Calculations on KCdF3 (Pm-3m) (on the lattice of KMnF3) with DFT-PBEsol yield a mean distance to the nearest neighbour of 2.254 Å and a mean distance from the Cd site to its 6 nearest neighbours of 2.082 Å.

With DFT-PBE, we obtain for orthorhombic BiPO4 (No. 60) (keeping the BiVO4 lattice) a mean distance to the nearest neighbour of 1.717 Å and a mean distance from the P site to its 4 nearest neighbours of 1.574 Å.

With DFT-PBE, we obtain for orthorhombic Ba2TiSnO6 (No. 38) (keeping the Pb2TiSnO6 lattice) a mean distance to the nearest neighbour of 2.128 Å and a mean distance from the Ba site to its 8 nearest neighbours of 2.845 Å.

With DFT-PBEsol, we obtain for orthorhombic BiF3 (biaxial ε_∥ = +2%, (001) plane) (remark: doubtful) a mean distance to the nearest neighbour of 2.330 Å, a shortest distance from Bi to its first shell of neighbours of 2.326 Å, a longest distance from Bi to its first shell of neighbours of 2.615 Å and a strain normal to the (001) plane of -1.514 %.

Calculations on trigonal AlB2P2As (No. 156) (under biaxial strain of +3% in the (10-10) plane, other dimensions fixed) with DFT-PBEsol yield a mean distance to the nearest neighbour of 2.106 Å, a shortest distance from Al to its first shell of neighbours of 2.387 Å and a longest distance from Al to its first shell of neighbours of 2.456 Å.

With DFT-PBEsol, we obtain for Ti3TaNb2C6 (P-6) (on the lattice of V3TaNb2C6) a mean distance to the nearest neighbour of 2.112 Å and a mean distance from the Ti site to its first shell of neighbours of 2.117 Å.

With DFT-PBE, we obtain for orthorhombic MoW (No. 65) (keeping the TiW lattice) a mean distance to the nearest neighbour of 2.747 Å and a mean distance from the Mo site to its 8 nearest neighbours of 2.760 Å.

With DFT (LDA), we obtain for Mn5Co3N2 (Pmm2) (+3.6% shear strain between [010] and [100]) (remark: doubtful) a mean distance to the nearest neighbour of 1.958 Å, a shortest distance from N to its first shell of neighbours of 1.810 Å and a longest distance from N to its first shell of neighbours of 1.851 Å.

With DFT-PBE, we obtain for tetragonal PbTiO3 (P4mm) (+3% uniaxial strain along [110], other dimensions held) a mean distance to the nearest neighbour of 1.999 Å, a shortest distance from Ti to its first shell of neighbours of 1.737 Å and a longest distance from Ti to its first shell of neighbours of 1.737 Å.

With DFT-PBEsol, we obtain for a sheet of Pt2SSe3 a mean distance to the nearest neighbour of 2.440 Å, a height between the outermost atoms of 2.670 Å, a lattice constant a of 3.652 Å, a lattice constant b of 6.326 Å and a mean distance from the Pt site to its 6 nearest neighbours of 2.467 Å.

Calculations on a free-standing 2D crystal of ScGe2SbS5 (uniaxial strain ε_xx = -1%, x ∥ shortest lattice vector) with DFT-PBE yield a mean distance to the nearest neighbour of 2.558 Å, a height between the outermost atoms of 12.49 Å, a shortest distance from Ge to its first shell of neighbours of 2.533 Å, a longest distance from Ge to its first shell of neighbours of 2.915 Å and a transverse strain in the plane of 1.605 %.

With DFT-PBEsol, we obtain for tetragonal In2PAs (No. 115) (sheared by +3% between the [110] and [001] axes) a mean distance to the nearest neighbour of 2.568 Å, a shortest distance from As to its first shell of neighbours of 2.611 Å and a longest distance from As to its first shell of neighbours of 2.628 Å.

With DFT-PBEsol, we obtain for tetragonal CdHgZn2Te4 (No. 82) (+2.25% strain along the [110] axis, no transverse cell relaxation) a mean distance to the nearest neighbour of 2.692 Å, a shortest distance from Zn to its first shell of neighbours of 2.647 Å and a longest distance from Zn to its first shell of neighbours of 2.660 Å.

Calculations on a free-standing 2D crystal of Sb2SeTe2 (biaxial strain ε_∥ = +0.5%) with DFT-PBE yield a mean distance to the nearest neighbour of 2.980 Å, a height between the outermost atoms of 7.248 Å, a shortest distance from Se to its first shell of neighbours of 2.845 Å and a longest distance from Se to its first shell of neighbours of 2.845 Å.

Calculations on Zr3Co2Ni2Si5 (Pmm2) (on the lattice of Ti3Co2Ni2Si5) with DFT-PBE yield a mean distance to the nearest neighbour of 2.350 Å and a mean distance from the Zr site to its 10 nearest neighbours of 2.656 Å.

With DFT-r2SCAN, we obtain for tetragonal Mg2GeZnS4 (No. 99) (sheared by +3% between the [100] and [001] axes) (remark: doubtful: the cells may differ in a second way, such as a distortion that only some of them made, so their differences needn't come from the stated change) a mean distance to the nearest neighbour of 2.510 Å and a shortest distance from Ge to its first shell of neighbours of 2.493 Å.

With rev-vdW-DF2, we obtain for Sn4SSe2Te (Pm) (on the lattice of Ge4SSe2Te) a mean distance to the nearest neighbour of 2.718 Å and a mean distance from the Sn site to its 3 nearest neighbours of 2.765 Å.

With DFT-PBEsol, we obtain for rock-salt RbH (Fm-3m) (-3% biaxial strain in the (001) plane, other dimensions held) a mean distance to the nearest neighbour of 2.865 Å, a shortest distance from Rb to its first shell of neighbours of 2.865 Å and a longest distance from Rb to its first shell of neighbours of 2.953 Å.

Calculations on tetragonal TiV4Si3 (No. 140) (under biaxial strain of +3% in the (001) plane, other dimensions fixed) with DFT-PBE yield a mean distance to the nearest neighbour of 2.511 Å, a shortest distance from Ti to its first shell of neighbours of 2.360 Å and a longest distance from Ti to its first shell of neighbours of 2.647 Å.

With DFT-r2SCAN, we obtain for monoclinic WMo3Si8 (No. 12) (under biaxial strain of +1.6% in the (001) plane, other dimensions fixed) a mean distance to the nearest neighbour of 2.608 Å, a shortest distance from Si to its first shell of neighbours of 2.599 Å and a longest distance from Si to its first shell of neighbours of 2.675 Å.

With DFT-r2SCAN, we obtain for a sheet of Re2S3Se a mean distance to the nearest neighbour of 2.407 Å, a height between the outermost atoms of 3.331 Å, a lattice constant a of 3.065 Å, a lattice constant b of 5.823 Å and a mean distance from the Re site to its 6 nearest neighbours of 2.438 Å.

Calculations on W3Nb4 (R3m) (on the lattice of W3Mo4) with DFT-PBEsol yield a mean distance to the nearest neighbour of 2.676 Å and a mean distance from the Nb site to its 12 nearest neighbours of 2.843 Å.

With DFT-PBEsol, we obtain for trigonal HfSnO2 (No. 150) (keeping the HfTiO2 lattice) a mean distance to the nearest neighbour of 2.114 Å and a mean distance from the Sn site to its first shell of neighbours of 2.165 Å.

Calculations on FeCoPtRh (Pmmm) (on the lattice of FeCoPtNi) with DFT-PBEsol yield a mean distance to the nearest neighbour of 2.548 Å and a mean distance from the Rh site to its 12 nearest neighbours of 2.570 Å.

Calculations on monoclinic CdMnSe2 (No. 6) (under biaxial strain of +3% in the (100) plane, other dimensions fixed) with DFT-r2SCAN yield a mean distance to the nearest neighbour of 2.611 Å, a shortest distance from Cd to its first shell of neighbours of 2.674 Å and a longest distance from Cd to its first shell of neighbours of 2.716 Å.

Calculations on a sheet of SnVS2Se2 (on the lattice of SnHfS2Se2) with DFT-PBEsol yield a mean distance to the nearest neighbour of 2.447 Å, a height between the outermost atoms of 2.998 Å and a mean distance from the V site to its 6 nearest neighbours of 2.472 Å.

Calculations on a free-standing 2D crystal of TiSe2 with DFT-r2SCAN yield a mean distance to the nearest neighbour of 2.556 Å, a height between the outermost atoms of 3.047 Å, a lattice constant a of 3.554 Å and a mean distance from the Ti site to its 6 nearest neighbours of 2.556 Å.

Calculations on tetragonal NaLaRu2O6 (No. 123) (keeping the NaLaSn2O6 lattice) with DFT-PBEsol yield a mean distance to the nearest neighbour of 2.173 Å and a mean distance from the Ru site to its 6 nearest neighbours of 2.035 Å.

With DFT-PBE, we obtain for rhombohedral Al5NP2As2 (No. 160) (keeping the Ga5NP2As2 lattice) a mean distance to the nearest neighbour of 2.279 Å and a mean distance from the Al site to its first shell of neighbours of 2.349 Å.

With DFT-PBE, we obtain for In4Ga4P5As3 (Cm) (+1.6% uniaxial strain along [010], other dimensions held) a mean distance to the nearest neighbour of 2.482 Å, a shortest distance from As to its first shell of neighbours of 2.500 Å and a longest distance from As to its first shell of neighbours of 2.643 Å.

With DFT-PBE, we obtain for Fe2CoCu (P2/m) (+3.6% biaxial strain in the (001) plane, other dimensions held) a mean distance to the nearest neighbour of 2.566 Å, a shortest distance from Fe to its first shell of neighbours of 2.566 Å and a longest distance from Fe to its first shell of neighbours of 2.636 Å.

Calculations on hexagonal WMoRu6 (No. 187) (under biaxial strain of -4.5% in the (11-20) plane, other dimensions fixed) with DFT-PBE yield a mean distance to the nearest neighbour of 2.595 Å, a shortest distance from Mo to its first shell of neighbours of 2.595 Å and a longest distance from Mo to its first shell of neighbours of 2.749 Å.